Calculated properties

tetragonal Hf3Co intermetallic (space group P4/mmm) by hybrid DFT (HSE06) => theoretical band gap 0.0 eV
tetragonal Fe2Ga intermetallic (space group I4/mcm) by SOGGA => theoretical band gap 0.0 eV
monoclinic manganese nickel telluride MnNiTe4 (space group P2/m) by PBEsol+DMFT => theoretical band gap 0.0 eV
BaZnOSe (space group Cmcm) by DFT-PBEsol => theoretical band gap 1.8 eV
monoclinic Li2YAlSeS3 (space group Pm) by GW (G0W0 from r2SCAN) => theoretical band gap 2.7 eV
orthorhombic Zn4Al intermetallic (space group Cmmm) by DFT (r2SCAN) => theoretical band gap 0.0 eV
tetragonal barium iridium zinc nitride Ba2IrZnN (space group P4/mmm), +1% [110] uniaxial strain by hybrid DFT (HSE06) => theoretical band gap 0.0 eV
orthorhombic LaYGa2 intermetallic (space group Amm2) by hybrid DFT (HSE06) => theoretical band gap 0.0 eV